Calculated properties

compound & symmetry & theory & result \\
\hline
Ag$_{3}$Mo$_{3}$O$_{13}$As & P-1, no. 2 & r2SCAN meta-GGA & calculated least direct gap 1.82 eV \\
GaCu$_{3}$Ti & Cmcm, no. 63 & r2SCAN meta-GGA & nearest neighbours (Cu–Cu) 2.47 Å; nearest neighbours (Cu–Ga) 2.57 Å; nearest neighbours (Ti–Cu) 2.57 Å \\
In$_{2}$SeS & P3m1, no. 156 & r2SCAN with spin–orbit coupling & valence spin splitting 20 meV; conduction spin splitting 0.00 meV; conduction spin splitting coefficient α 0.20 eV Å \\
Nb$_{2}$Se$_{3}$ & C2/m, no. 12 & r2SCAN meta-GGA & mean Bader charge (Nb) 1.33 e; mean Bader charge (Se) -0.88 e \\
C6H8GdNO9S & P-1 & r2SCAN+rVV10 & field gradient Vzz (N) -3.60 ×10²¹ V/m²; field gradient's asymmetry (N) 0.59; quadrupole coupling size (N) 1.78 MHz; highest NQR line (N) 1.59 MHz; field gradient Vzz (Gd) -5.56 ×10²¹ V/m²; field gradient's asymmetry (Gd) 0.74 \\
In$_{2}$Zn$_{2}$MgBa & P-3m1, no. 164 & r2SCAN meta-GGA & interband ε2 (3 eV) 11; interband ε2 (5 eV) 3.8 \\
Hf$_{4}$C$_{2}$Bi & R-3m, no. 166 & r2SCAN meta-GGA & states at Fermi level with spin-orbit coupling 0.50 per eV per atom \\
CaBa$_{2}$F$_{6}$ & Immm, no. 71 & r2SCAN meta-GGA & elastic constant (C11) 98.0 GPa; elastic constant (C12) 49.2 GPa; elastic constant (C13) 46.7 GPa; elastic constant (C22) 117 GPa; elastic constant (C23) 48.8 GPa; elastic constant (C33) 107 GPa \\
Rh3SbTe & Pmc21 & r2SCAN meta-GGA & interband ε2 (0.5 eV) 37; interband ε2 (0.75 eV) 27; interband ε2 (1 eV) 35; interband ε2 (1.25 eV) 30; interband ε2 (1.5 eV) 26; interband ε2 (2 eV) 24 \\
Zn$_{7}$Mg$_{4}$Sc & P3m1, no. 156 & r2SCAN meta-GGA & volume 16.9 Å³ per atom \\
FeSbP$_{2}$O$_{8}$ & P2$_{1}$/m, no. 11 & r2SCAN+U+rVV10 & mean Bader basin volume (Fe) 8.6 Å³; mean Bader basin volume (Sb) 17.1 Å³; mean Bader basin volume (P) 2.8 Å³; mean Bader basin volume (O) 14.8 Å³ \\
V$_{2}$Ag$_{2}$O$_{7}$ & C2/m, no. 12 & r2SCAN meta-GGA & gap slope with pressure 8.4 meV/GPa; calculated gap slope with log volume -0.25 eV; calculated least direct gap slope with log volume 0.17 eV; log moment slope with log volume -0.27; hydrostatic bulk modulus 29.8 GPa \\
AuCu$_{2}$Si & Pmm2, no. 25 & r2SCAN meta-GGA & absorption of a small sphere in water (400 to 700 nm) 19 μm²/μm³; absorption of a small sphere in water (700 to 1350 nm) 3.3 μm²/μm³ \\
Dy$_{2}$BaSe$_{4}$ & Pnma, no. 62 & r2SCAN+rVV10 & nearest neighbours (Dy–Se) 2.81 Å; nearest neighbours (Ba–Se) 3.30 Å \\
Y$_{6}$Ge$_{2}$BiSe$_{3}$ & C2/m, no. 12 & r2SCAN+rVV10 & calculated band gap with spin-orbit coupling 0.00 eV \\
Fe$_{2}$TlBr$_{6}$ & C2, no. 5 & r2SCAN+U+rVV10 & band centre from the valence band top (filled shells, Br 4p) -2.07 eV \\
Bi$_{2}$SeCl & R-3m, no. 166 & r2SCAN+rVV10 & formation energy -0.57 eV per atom \\
CoAgRbCl$_{4}$ & P2$_{1}$/m, no. 11 & r2SCAN+U+rVV10 & hole mass (along b) 1.4 m_e; hole mass (at 13° from a) 32 m_e \\
Co$_{2}$ZrHf$_{3}$ & Pmc2$_{1}$, no. 26 & r2SCAN meta-GGA & electrons per atom (filled shells, Hf 5d) 3.1; band centre from the Fermi level (filled shells, Hf 5d) -2.10 eV; electrons per atom (filled shells, Zr 4d) 3.1; band centre from the Fermi level (filled shells, Zr 4d) -2.03 eV; electrons per atom (filled shells, Co 3d) 7.9; band centre from the Fermi level (filled shells, Co 3d) -1.93 eV \\
LaMgBi2 & P4/mmm & r2SCAN+rVV10 & mean Bader charge (La) 1.35 e; mean Bader charge (Mg) 1.21 e; mean Bader charge (Bi) -1.28 e \\
CoFeVGe & F-43m, no. 216 & r2SCAN meta-GGA & absorption of a small sphere in water (400 to 700 nm) 7.9 μm²/μm³; absorption of a small sphere in water (700 to 1350 nm) 1.7 μm²/μm³ \\
Zr$_{2}$Hf$_{3}$Sc$_{2}$ & C2/m, no. 12 & r2SCAN meta-GGA & elastic constant (C46) 3.2 GPa \\
SrRh2Sn4 & Pnma & r2SCAN meta-GGA & field gradient Vzz (Sr) 3.25 ×10²¹ V/m²; field gradient's asymmetry (Sr) 0.51; quadrupole coupling size (Sr) 24.0 MHz; highest NQR line (Sr) 3.91 MHz \\
Ba2Mg2CuP3 & P63/mmc & r2SCAN meta-GGA & mean Bader charge (Ba) 1.33 e; mean Bader charge (Mg) 1.60 e; mean Bader charge (Cu) 0.00 e; mean Bader charge (P) -1.96 e \\